| Compound | Space group | Theory | Average nearest-neighbor distance for aluminum atoms [Å] | Average nearest-neighbor distance for gallium atoms [Å] |
|---|---|---|---|---|
| K3Al2GaSb3H3 | Cm | r²SCAN | 1.657 | 1.633 |